DFT results

- Hf2ZrGa3Al6 in Fmmm, P = 2 GPa: r2SCAN meta-GGA lowest optical phonon at the zone centre (negative if imaginary) 72.51 cm⁻¹
- BaPtGa in P-6m2: DFT (PBEsol) lowest optical phonon at the zone centre (negative if imaginary) 63.85 cm⁻¹, resistivity from phonons at 300 K (in the basal plane) 32.78 μΩ cm, resistivity from phonons at 300 K (along c) 57.24 μΩ cm, electron-phonon coupling constant λ 0.595, electrons' mean free path at 300 K 4.417 nm
- SrPd2Al3 in P6/mmm, on the lattice of SrCu2Al3: HSE06 hybrid DFT lowest optical phonon at the zone centre (negative if imaginary) 100.2 cm⁻¹
- BaMg3O4 in Cmmm: DFT (PBEsol) lowest optical phonon at the zone centre (negative if imaginary) -118.4 cm⁻¹, mean electronic relative permittivity 4.006, long-wavelength refractive index (mean over directions) 2.002
- Ca4TeSe3 in R-3m: r2SCAN meta-GGA lowest optical phonon at the zone centre (negative if imaginary) 67.27 cm⁻¹, mean electronic relative permittivity 5.340, long-wavelength refractive index (mean over directions) 2.311, birefringence (extraordinary less ordinary index) -0.012
- CdMg3S3Se in Pmm2: r2SCAN+D3(BJ) lowest optical phonon at the zone centre (negative if imaginary) 57.02 cm⁻¹, mean electronic relative permittivity 4.260, long-wavelength refractive index (mean over directions) 2.064
- K2Li2ZrSe4 in C2/m: DFT (PBEsol) lowest optical phonon at the zone centre (negative if imaginary) 61.07 cm⁻¹
- ilmenite-type MnNiO3, (0001) biaxial strain, ε = -3%: DFT (PBEsol) lowest optical phonon at the zone centre (negative if imaginary) 202.2 cm⁻¹
- Sn2Ge3S2Se3 in R3m: DFT (PBEsol) (remark: doubtful: it relaxed to a cell whose proportions differ from the given one's by over 8%) lowest optical phonon at the zone centre (negative if imaginary) 19.25 cm⁻¹
- Al5PAs4 in Imm2: DFT (PBEsol) lowest optical phonon at the zone centre (negative if imaginary) 74.24 cm⁻¹, mean lattice thermal conductivity at 300 K 39.67 W/(m K), mean lattice thermal conductivity at 300 K with a single isotope of each element 39.67 W/(m K), mean electronic relative permittivity 9.263, long-wavelength refractive index (mean over directions) 3.043
- ZnPt2In in Pmm2, (010) biaxial strain, ε = +1%: DFT (PBEsol) lowest optical phonon at the zone centre (negative if imaginary) 55.75 cm⁻¹
- Zr8In in I4/mmm, in the unit cell of Ti8In: PET-OMat-S (machine-learned potential) lowest optical phonon at the zone centre (negative if imaginary) 104.0 cm⁻¹
- red lead (Pb3O4) in Pbam: DFT-LDA lowest optical phonon at the zone centre (negative if imaginary) 33.72 cm⁻¹
- MgScAu2 in P4/mmm: PET-MAD-S 1.6 (machine-learned potential) lowest optical phonon at the zone centre (negative if imaginary) 57.41 cm⁻¹
- Ga3AlAs2Sb2 in Pmm2: HSE06 hybrid DFT lowest optical phonon at the zone centre (negative if imaginary) 55.50 cm⁻¹
- MgVI4 in R-3m: DFT-LDA lowest optical phonon at the zone centre (negative if imaginary) 23.62 cm⁻¹